Computed values

1. monoclinic MgZn2Si3N6 (space group Cm, No. 8): rev-vdW-DF2 effective mass of electrons 0.25 mₑ
2. LiCl (space group P63mc): LDA computed smallest direct gap 5.496 eV [measured: LiCl (rock salt, Fm-3m): band gap 9.4 eV (mostly low-temperature values)]
3. monoclinic Cs3P2BrCl8 (space group C2/m, No. 12): r2SCAN computed band-gap energy 2.26 eV
4. hexagonal SrLa (11-20) (space group P-6m2, No. 187), 9.6 Å thick: PBEsol work function φ 2.65 eV
5. trigonal In2AlPAs2 (space group P3m1, No. 156), Sn dopant on an In site (next to 1 As and 3 P), site fraction 1/8: PBE ΔE_sub 0.96 eV
6. rhombohedral MoSeTe (space group R3m, No. 160), isolated sheet, number of layers: 3: PBE+rVV10L (remark: doubtful) conduction band minimum below the vacuum level 5.08 eV
7. trigonal Sn3CSi12 (space group P3m1, No. 156): vdW-DF2 (remark: doubtful: it includes the strain energy of another functional's geometry) E_f 0.30 eV per atom
8. chalcopyrite BeSiAs2 (110) (space group I-42d, No. 122), 3.8 Å thick: r2SCAN nearest-neighbor distance averaged over all atoms 2.222 Å, slab thickness d between the centres of the outermost atoms 2.423 Å, minimum interatomic distance 2.184 Å
9. SnPtS2Se2, Bi dopant on a Se site in a sheet, 25% Bi doping: PBEsol thickness between the outermost atoms 3.365 Å, mean dopant–neighbour distance over the 3 closest atoms 2.849 Å, relative change in area per atom 1.210 %
10. orthorhombic GeSiO4 (space group Cmmm, No. 65), neutral O monovacancy (next to 2 Ge and 1 Si), 24-atom supercell, elemental reference states: r2SCAN (remark: doubtful: it includes the strain energy of another functional's geometry) E_f 5.21 eV
11. trigonal Te, substitutional Se, site fraction 1/27: HSE06 computed electronic gap between occupied and empty levels 0.052 eV
12. orthorhombic Cs2Pb2Cl5F (space group Amm2, No. 38): PET-MAD-S 1.6 (machine-learned potential) cell volume per atom 33.1 Å3/atom
13. trigonal Nb2S3Se (space group P3m1, No. 156), Ta dopant on a Nb site (next to 6 S), site fraction 1/8: PBE+D3(BJ) a-axis lattice constant 3.332 Å, unit-cell parameter c 12.11 Å, mean dopant–neighbour distance over the 6 closest atoms 2.468 Å, ΔV/V (per-atom volumes) 0.236 %
14. TaWSSe3 (space group P3m1), neutral Se vacancy (site 2 of 3), 24-atom cell, from the pure elements: PBE+D3(BJ) E_f 2.60 eV
15. trigonal WMoTe4 (space group P-3m1, No. 164): HSE06@PBE computed widest band gap in the vicinity of the Fermi level 1.112 eV, computed electronic gap between occupied and empty levels 1.112 eV
16. rhombohedral Pd4Te5S3 (space group R3, No. 146): HSEsol computed band-gap energy 0.00 eV
17. HfZrSi2 (space group Pmn21), (100) surface, 7.5 Å film: PBEsol nearest-neighbor distance averaged over all atoms 2.533 Å, slab thickness d between the centres of the outermost atoms 5.776 Å, minimum interatomic distance 2.396 Å
18. tetragonal HfZrO4 (space group P-4m2, No. 115), neutral O monovacancy (next to 2 Zr), 48-atom host supercell: PBEsol computed widest band gap in the vicinity of the Fermi level 2.664 eV, computed electronic gap between occupied and empty levels 1.099 eV
19. tetragonal Ge3C (space group P-4m2, No. 115), neutral Ge monovacancy (next to 2 C and 2 Ge), 32-atom host supercell: PBE average outward breathing displacement of the defect's nearest neighbours -0.104 Å, maximum displacement of a host atom from its unrelaxed position 0.546 Å
20. monoclinic ZrO2 (010) (space group P21/c, No. 14), 10.4 Å thick: PBE conduction band minimum below the vacuum level 1.46 eV [measured: ZrO2 (phase not stated): electron affinity 2.4 eV]
21. orthorhombic MnAs (100) (space group Pnma, No. 62), 5.4 Å thick: PBE near-Fermi-level density of states (DOS, window half-width ≈ 0.2 eV) 0.667 states/eV per atom, spin polarisation of the electronic states near the Fermi level -19.31 %, largest atomic spin magnetic moment 3.076 μB
22. In3GaAlAs5 (space group R3m): PBEsol (remark: without LO-TO splitting) top zone-centre optical mode 354 cm-1
23. tetragonal Mg2CdZnO4 (110) (space group P4mm, No. 99), 8.8 Å thick: PBEsol ionization potential 4.81 eV
24. ZrTiO4, (100) surface slab, film thickness ~10 Å: PW91 ionization potential 6.42 eV
25. monoclinic Sb2BiBrI2 (space group P21, No. 4): PBE E_f -0.23 eV per atom
26. CdZnSeTe (space group P3m1), (11-20) surface, 8.6 Å film: HSE06@PBE computed band-gap energy 2.50 eV
27. tetragonal SnSi2Ge3 (space group I-4m2, No. 119): HSE06@PBE computed smallest direct gap 0.758 eV
28. trigonal Hf2ZrCN2 (10-10) (space group P-3m1, No. 164), 5.6 Å thick: MACE-MPA-0 (machine-learned potential) specific surface energy 2.70 J/m2
29. HfSnO4 (space group Pnc2): PBE cell volume per atom 12.4 Å3/atom
30. hexagonal NaNbSeS (space group P-6m2, No. 187): PBE effective mass of electrons 0.51 mₑ
31. monoclinic Pd4AuAgSn4 (space group Pm, No. 6): PET-OMat-S (machine-learned potential) arithmetic mean of the Voigt and Reuss shear moduli 21.23 GPa, VRH Young's modulus 59.40 GPa, Poisson's ratio (Voigt–Reuss–Hill average) 0.399
32. rhombohedral Na3LiNb4O12 (space group R3, No. 146): PBEsol cell volume per atom 11.7 Å3/atom